wurtzite aluminum nitride, Li–Be complex (Li_Al–Be_Al), charge -1, spin 1, about C1 symmetry, nucleus: N with 1 Be at 1.78 Å, 2 Al at 1.89 to 1.91 Å and 1 Li at 2.18 Å, with the most spin
functional: HSE
net p spin on the atom (in its PAW sphere): 0.507 electrons

Ga7AlAs8 in F-43m, Ir on Al's site, an ordered alloy
functional: G0W0@r2SCAN + r2SCAN relaxation energies
remark: spin-orbit coupling matters here, and is left out; less sure for a partly filled d or f shell; a lower state may be missing; not converged with the cell's size; not checked against measurements
transition level above valence band (+1/0): 0.71 eV
transition level above valence band (0/-1): 1.12 eV

amorphous In-Ga-O with In:Ga = 1:5, Ga atom (bonded to 4 O; 3.65 Å from the defect) at an O vacancy (charge 0; the missing O was bonded to 1 In and 2 Ga; nearest metals Ga at 1.5 Å, Ga at 1.7 Å, In at 2.2 Å, Ga at 3.5 Å and Ga at 3.6 Å)
functional: HSE06 on r2SCAN geometries
remark: such values missed their lab check; a learned potential made the glass
quadrupole coupling C_Q of ⁷¹Ga: -9.4 MHz

4H-SiC (P63mc) doped with 7.6×10²⁰ cm⁻³ Ti (1.56% of the C sublattice), periodically repeated neutral dopants, k site coordinated by 4 Si, r2SCAN lattice constants of the pristine host, site symmetry m, no SOC
functional: HSE06 on r2SCAN geometries
remark: not checked against measurements
theoretical mean energy of the lowest Ti d level in the gap (above the valence band edge): 1.11 eV
theoretical bottom of the lowest Ti d level in the gap (above the valence band edge): 1.02 eV
theoretical top of the lowest Ti d level in the gap (above the valence band edge): 1.26 eV
filling of the lowest Ti d level in the gap: 100 %
share on Ti of the lowest Ti d level in the gap: 45 %

Rh(CH2CHCH2)3 adsorbed on Rh(111) precovered with 7.6 CO per nm², 1.57 nm² cell
functional: optB88-vdW//rev-vdW-DF2
remark: the same calculation in rev-vdW-DF2 missed its lab check on clean surfaces; an adsorbed state may be short-lived
adsorption energy (negative if bound): -2.17 eV

amorphous In-Ga-O with In:Ga = 3:1, O atom (bonded to 3 In and 1 Ga; 2.56 Å from the defect) at interstitial H (charge +1; as a hydroxyl; nearest metals In at 2.6 Å, Ga at 2.6 Å, Ga at 2.7 Å, In at 2.9 Å and In at 2.9 Å)
functional: LAK on r2SCAN geometries
remark: such values missed their lab check; a learned potential made the glass
quadrupole coupling C_Q of ¹⁷O: 2.58 MHz

the reaction Ni(acac)2* → Ni(CH3C(O)CHC(CH2)O)(acac)* + H* on Ni/Si-terminated NiSi(111) precovered with 5.2 Cl per nm², 1.54 nm² cell, acac: acetylacetonate
functional: harmonic transition-state theory on r2SCAN+rVV10//rev-vdW-DF2
remark: the same calculation in rev-vdW-DF2 missed its lab check on clean surfaces' barriers; the layer rearranges into a higher form than its reference, and a lower one may exist; the search may have missed a lower arrangement of the layer; any barrier to entering the layer is left out; may be too fast, as any rise to the separated fragments isn't counted
log10 of the reaction probability per collision from the gas (300 °C, if the layer doesn't block it): -5.8

adsorbate-free Ni(111) surface, ordered monolayer of the carboxylic acid C9H18O2 (R-COOH → RCOO* + ½ H2, R = octyl), coverage 3.85 molecules nm⁻², 1 per surface cell
functional: rev-vdW-DF2
remark: this kind of calculation missed its lab check
monolayer thickness (from the uncoated surface's top atom to the molecules', not counting H): 10.0 Å

amorphous indium gallium zinc oxide with an atomic ratio of In:Ga:Zn = 3:2:1, O atom (bonded to 3 In and 1 Zn at 1.94 to 2.54 Å), quenched sample no. 4, free of defects
functional: HSE06 on r2SCAN geometries
remark: such values missed their lab check; a learned potential made the glass
quadrupole coupling C_Q of ¹⁷O: 4.83 MHz

layered Ruddlesden-Popper perovskite Ca₄Zr₃O₁₀, (001) epitaxial film at a biaxial misfit strain of -2%, P21/c phase
functional: GGA-PBEsol
remark: not checked against measurements; the Ruddlesden-Popper cell can't hold tilts that may lower it
strain energy relative to the stress-free cell: 216.6 meV per formula unit
mean in-plane stress (positive if tensile): -5.9 GPa

F diffusion into the Al/Co-terminated CoAl(110) surface, the most weakly bound atom of an adsorbed layer of 10.3 F atoms/nm² (7 per cell), with the others left on the surface, from its most stable site on the surface to that 2.15 to 4.3 Å deep
functional: rev-vdW-DF2
remark: not checked against measurements; magnetic, but relaxed without spin; metastable, as a structure with another adatom moved lies lower; the saddle leads to a state with another adatom moved
overall barrier (without zero-point energy): 3.92 eV
zero-point correction to the barrier: 0 eV
rate prefactor (300 °C): 3.2e+12 s⁻¹

(0001)-oriented beta-Si₃N₄ with surface concentrations of 6.0 NH₂/nm2 and 6.0 NH/nm2, reaction Si-N-H* + BCl3 → Si-N-BCl2* + HCl (next cycle's ligand exchange; following N-H* + SiCl4 → N-SiCl3* + HCl and then N-SiCl3* + NH3 → N-SiCl2(NH2)* + HCl and then N-SiCl2(NH2)* + NH3 → N-SiCl(NH2)2* + HCl and then N-SiCl(NH2)2* + NH3 → N-Si(NH2)3* + HCl; the grafted Si is bonded to one NH of the surface), slab area 1.50 nm² per cell
functional: transition-state theory on HSE06-D3(BJ)//r2SCAN+rVV10
remark: r2SCAN+rVV10 missed its lab check on barriers; the products lie above the transition state
log10 of the rate constant of crossing the barrier in s⁻¹ (from the adsorbed state, 100 °C): -0.5
log10 of the rate constant of crossing the barrier in s⁻¹ (from the adsorbed state, 200 °C): 2.4
log10 of the rate constant of crossing the barrier in s⁻¹ (from the adsorbed state, 300 °C): 4.3
log10 of the rate constant of crossing the barrier in s⁻¹ (from the adsorbed state, 400 °C): 5.6

reaction MoBr4(g) + Si3H8(g) → MoSi2(s) + SiBr4(g) + 4 H2(g)
functional: optB88-vdW//rev-vdW-DF2
remark: this method missed its lab check, putting depositions too far uphill
electronic reaction energy: -3.49 eV
reaction free energy with each gas at 1 bar (200 °C): -4.71 eV
reaction free energy with each gas at 1 bar (300 °C): -4.93 eV
reaction free energy with each gas at 1 bar (400 °C): -5.15 eV

amorphous In-Ga-O with In:Ga = 2:1, 48 In atoms, quenched sample no. 7, free of defects
functional: r²SCAN
remark: such values missed their lab check, which had only other elements; a learned potential made the glass
mean size of the quadrupole coupling C_Q of ¹¹⁵In (over all): 206 MHz
mean size of the quadrupole coupling C_Q of ¹¹⁵In (over the 13 bonded to 5 O): 200 MHz
mean size of the quadrupole coupling C_Q of ¹¹⁵In (over the 32 bonded to 6 O): 213 MHz

amorphous In-Zn-O with In:Zn = 2:1, O atom (bonded to 3 In and 1 Zn; 2.65 Å from the defect) at two interstitial H from a split H2 (charge 0; as one H on metal and a hydroxyl; the metals nearest to either H are Zn at 1.6 Å, Zn at 2.4 Å, In at 2.5 Å, Zn at 2.6 Å and In at 2.7 Å)
functional: r²SCAN
remark: not checked against measurements; a learned potential made the glass; with the core hole its sign may differ
initial-state O 1s binding-energy shift (relative to its element's mean in the defect-free film): 0.01 eV
initial-state O 1s binding-energy shift (relative to the same atom without the defect): -0.23 eV

OsAl in Pm3̄m, free-standing wire, 0.96 nm across and running along [100],, 16 atoms per unit cell, composition Al₈Os₈
functional: r²SCAN
share of the bulk's bonds lost in the ideal cut (bonds of up to 3.12 Å): 27 %
share of undercoordinated atoms in the ideal cut: 75 %

HfS₂, P-3m1 phase, with 4.17% of Hf replaced by Re (6.2 × 10^20 cm^-3), bulk layered compound, periodic impurities in the neutral charge state, lattice vectors from r2SCAN+rVV10 before doping, SOC off
functional: LAK on r2SCAN+rVV10 geometries
remark: not checked against measurements
dopant scattering potential for electrons (rms matrix element times cell volume, between states 1.00 Å⁻¹ apart and 0.00 eV from the band edge): 13 eV Å³

Pca2_1 Hf₀.₅Zr₀.₅O₂ (100) slab in vacuum (6 cation layers), P along c, Hf/Zr alternating planes, 1×2, bare, 2×Ga_Hf and 1×V_O per 51 Å² cell, dopants in the top cation layer at the undoped film's lower-vacuum-level face
functional: r2SCAN+rVV10
remark: not checked against measurements; the doped film is only metastable
mean change on doping in the bond vectors of cation layer 1 (counted from the face with the higher vacuum level before doping): 0.00 Å
mean change on doping in the bond vectors of cation layer 2 (counted from the face with the higher vacuum level before doping): 0.01 Å
mean change on doping in the bond vectors of cation layer 3 (counted from the face with the higher vacuum level before doping): 0.01 Å
mean change on doping in the bond vectors of cation layer 4 (counted from the face with the higher vacuum level before doping): 0.04 Å
mean change on doping in the bond vectors of cation layer 5 (counted from the face with the higher vacuum level before doping): 0.13 Å
mean change on doping in the bond vectors of cation layer 6 (counted from the face with the higher vacuum level before doping): 0.63 Å

adsorbed Pt(cyclo-CH₂CH₂CHCHCH₂CHCHCH) on the (111) facet of platinum
functional: rev-vdW-DF2
shortest bond from adsorbate Pt to surface Pt: 2.61 Å
shortest bond from adsorbate C to surface Pt: 2.12 Å
longest C-C bond length within the adsorbate: 1.55 Å
longest Pt-C bond length within the adsorbate: 2.15 Å

polar tetragonal (P4mm) PbTiO₃(001) slab between the (001) faces of two short-circuited chromium electrodes, 16 cation planes thick, ending in TiO2 below and PbO above, bcc Cr strained to fit the film, abrupt single-domain model, polarized away from the top interface
functional: HSE06 band edges on the r2SCAN+rVV10 line-up
remark: this method missed its lab check; sensitive to the k-mesh; carriers spilled into the film in r2SCAN+rVV10, so barriers and fields reflect a pinned band edge, not the interface
electron barrier (interface that the polarization points away from): 0.37 eV
electron barrier (interface that the polarization points toward): 0.30 eV
hole barrier (interface that the polarization points away from): 2.55 eV
hole barrier (interface that the polarization points toward): 2.62 eV

Si(001)-2×1 with the top layer replaced by Ge, H-covered elsewhere, band of the symmetric Ge-B stretch of BH2 bonded to two Ge (one mode per cell) at the reacting site after the step B2H6(g) → BH3* + BH3(g) (at the two atoms of one dimer (bare Ge and bare Ge)), supercell cross-section 2.4 nm²
functional: r2SCAN+rVV10
remark: not checked against measurements; the product may have lower forms
infrared intensity (per cell, field normal to the surface): 0.6 km/mol

gas-phase conversion of B(CH₃)₃ to B(CH₃)₂(OCH₃) via protonolysis by CH₃OH with release of CH₄
functional: CCSD(T)//ωB97X-D3(BJ)
reaction enthalpy at 298 K: -144.9 kJ/mol

OH-terminated m-HfO₂(1̄11) (terminal OH: 2.3 nm⁻², bridging OH: 2.3 nm⁻²), C atom (bonded to 3 H and N; one of 4 alike) of intact adsorbed W(NtBu)2(NMe2)2, surface concentration Γ = 0.57 nm⁻²
functional: r2SCAN ΔSCF on r2SCAN+rVV10 geometries
remark: not checked against measurements; at best metastable, as a reacted form is lower
core-level C 1s binding-energy shift (relative to C bonded to 3 H and N in gaseous W(NtBu)2(NMe2)2): -1.01 eV
initial-state part of the C 1s shift (relative to C bonded to 3 H and N in gaseous W(NtBu)2(NMe2)2): 0.12 eV
final-state (screening) part of the C 1s shift (relative to C bonded to 3 H and N in gaseous W(NtBu)2(NMe2)2): -1.13 eV

diniobium nitride (Nb₂N) in P3̄1m, Sb impurity, Δμi ≤ 0 and vacancy E_f ≥ 0 as the only bounds on the rich limits, no limits from other compounds
functional: PBEsol on r2SCAN geometries
remark: not checked against measurements; a lower, disordered structure isn't counted; this route is in doubt
equilibrium activation energy of diffusion as an interstitial, from its most stable site (Nb-rich): 5.09 eV
equilibrium activation energy of diffusion as an interstitial, from its most stable site (N-rich): 6.70 eV